Simulation summary

PBEsol run on dolomite CaMgC2O6, (0001)-plane biaxial strain: -2.4% finished: computed bandgap energy = 4.98 eV
HSEsol run on HfZrGe2O8 in Pmmm finished: computed bandgap energy = 2.50 eV
HSEsol run on Cu2FI in Pmc21 finished: computed bandgap energy = 2.43 eV
r2SCAN run on scheelite-type calcium selenate finished: computed bandgap energy = 4.46 eV
HSE06 run on Rb2PtF6 (rubidium hexafluoroplatinate(IV)) in P-3m1 finished: computed bandgap energy = 4.80 eV
WC run on Li2FeCoP2 in P-4m2 finished: computed bandgap energy = 0.00 eV
HSE06+D3(BJ) run on HfGeO4 (hafnium germanate) in P-421m, in the unit cell of HfTiO4 finished: computed bandgap energy = 3.98 eV
PW91 run on HfTa2C3 in Immm, -1.5% biaxial strain in the (001) plane, other dimensions held finished: computed bandgap energy = 0.00 eV
LDA (VWN) run on B2 WMo, under uniaxial strain of -4.5% in the [111] direction finished: computed bandgap energy = 0.00 eV
LDA run on ilmenite-type cadmium metastannate, under uniaxial strain of +1.6% in the [0001] direction finished: computed bandgap energy = 0.94 eV [measured: unstrained CdSnO3 (ilmenite, R-3): band gap = 3.07 eV]
LDA run on Co2GeSi in P21, +1.5% [001]/[010] shear strain finished: computed bandgap energy = 0.00 eV
PBEsol run on Na6InAuS4 in R-3 finished: computed bandgap energy = 0.93 eV
LDA run on MoSi2-type AlAu2 in I4/mmm finished: computed bandgap energy = 0.00 eV [measured: AlAu2 (phase not stated): band gap = 0 eV (metallic, no gap)]
HSE06@PBE run on ZrSSe, atomically thin sheet finished: computed bandgap energy = 1.50 eV
PBE0 run on W3MoSe6Te2 in Pmm2, +1.8% [010]/[001] shear strain finished: computed bandgap energy = 1.92 eV
r2SCAN run on Mn2AuAl in Pmmm, -1.5% biaxial strain in the (001) plane finished: computed bandgap energy = 0.00 eV